{"compound": "Zr4Fe2In5", "space_group": "P2/m", "method": "r2SCAN meta-GGA", "volume dependence of the magnetic moment, ∂ln m/∂ln V": 1.88, "bulk modulus (K) [GPa]": 93.4}
{"compound": "Cr4AuGaC2", "space_group": "P-6m2", "method": "r2SCAN meta-GGA", "volume dependence of the magnetic moment, ∂ln m/∂ln V": 1.22, "bulk modulus (K) [GPa]": 151}
{"compound": "ordered Ba0.8Sr0.2", "space_group": "R-3m, #166", "method": "r2SCAN meta-GGA", "volume dependence of the magnetic moment, ∂ln m/∂ln V": 0.18, "bulk modulus (K) [GPa]": 9.2}
{"compound": "Fe7Co", "space_group": "Cmmm, #65", "method": "r2SCAN meta-GGA", "volume dependence of the magnetic moment, ∂ln m/∂ln V": 0.49, "bulk modulus (K) [GPa]": 187}
{"compound": "Ti11Se4", "space_group": "C2/m, #12", "method": "r2SCAN meta-GGA", "volume dependence of the magnetic moment, ∂ln m/∂ln V": 5.60, "bulk modulus (K) [GPa]": 123}
{"compound": "MnFeCo2", "space_group": "Imm2, #44", "method": "r2SCAN meta-GGA", "volume dependence of the magnetic moment, ∂ln m/∂ln V": 0.43, "bulk modulus (K) [GPa]": 174}
{"compound": "TiNiAu2", "space_group": "Pmmn", "method": "r2SCAN meta-GGA", "volume dependence of the magnetic moment, ∂ln m/∂ln V": 9.19, "bulk modulus (K) [GPa]": 175}
{"compound": "NdCrGe3", "space_group": "P63/mmc, #194", "method": "r2SCAN meta-GGA", "remark": "4f moments left out", "volume dependence of the magnetic moment, ∂ln m/∂ln V": 1.43, "bulk modulus (K) [GPa]": 81.0}